Computed values

Ba4PtP [P2/m, monoclinic] (+0.5% biaxial strain in the (010) plane) was studied in DFT (r2SCAN), where its near-Fermi-level density of states (DOS, window half-width ≈ 0.2 eV) equals 0.626 states/eV per atom.
Within OFR2, Mg3Zn2In [P4/mmm] is found to have a near-Fermi-level density of states (DOS, window half-width ≈ 0.2 eV) of 0.346 states/eV per atom.
Within hybrid DFT (HSE06), Si3C [Pmn21, orthorhombic] (-0.5% biaxial strain in the (100) plane) is found to have a near-Fermi-level density of states (DOS, window half-width ≈ 0.2 eV) of 0.040 states/eV per atom.
LaYPt2 [Amm2, orthorhombic] was studied in WC, where its near-Fermi-level density of states (DOS, window half-width ≈ 0.2 eV) equals 0.673 states/eV per atom and its mean carrier speed at the Fermi energy equals 4.798 10⁵ m/s.
NbVRu2 [P4/mmm, tetragonal] was studied in DFT (r2SCAN), where its near-Fermi-level density of states (DOS, window half-width ≈ 0.2 eV) equals 1.488 states/eV per atom and its mean carrier speed at the Fermi energy equals 3.359 10⁵ m/s.
SnGe2Si5 [P3m1, trigonal] was studied in SCAN, where its near-Fermi-level density of states (DOS, window half-width ≈ 0.2 eV) equals 0.111 states/eV per atom.
Within optPBE-vdW, Cu8Co [I4/mmm, tetragonal] (on the lattice of Cu8Al) is found to have a near-Fermi-level density of states (DOS, window half-width ≈ 0.2 eV) of 0.602 states/eV per atom, a spin polarization ratio near the Fermi energy of -49.81 % and a largest on-site spin moment of 1.388 μ_B.
Within TM, Mo5GeSi4 [P4/mmm, tetragonal] (remark: doubtful) is found to have a near-Fermi-level density of states (DOS, window half-width ≈ 0.2 eV) of 1.073 states/eV per atom.
BAl3Sb4 [R3m] (at 0.5 GPa) was studied in DFT (PBEsol), where its near-Fermi-level density of states (DOS, window half-width ≈ 0.2 eV) equals 0.035 states/eV per atom.
1T-niobium ditelluride (-1% uniaxial strain along [1-100]) was studied in rev-vdW-DF2, where its near-Fermi-level density of states (DOS, window half-width ≈ 0.2 eV) equals 0.691 states/eV per atom, its mean carrier speed at the Fermi energy equals 4.209 10⁵ m/s, its strain energy E_s equals 0.735 meV atom⁻¹ and its σ (uniaxial, tension positive) equals -0.878 GPa.
Within hybrid DFT (HSE06), MoV2S6 [R-3, rhombohedral] (+0.8% uniaxial strain along [11-20]) is found to have a near-Fermi-level density of states (DOS, window half-width ≈ 0.2 eV) of 0.459 states/eV per atom.
CaCo3B2 [P6/mmm] was studied in DFT (PBEsol), where its near-Fermi-level density of states (DOS, window half-width ≈ 0.2 eV) equals 0.370 states/eV per atom, its Hill-averaged shear modulus G_H equals 121.4 GPa, its Young's modulus (Voigt–Reuss–Hill average) equals 303.5 GPa, its elastic stiffness coefficient c11 equals 348.5 GPa, its elastic stiffness coefficient c12 equals 122.2 GPa and its elastic stiffness coefficient c13 equals 130.1 GPa.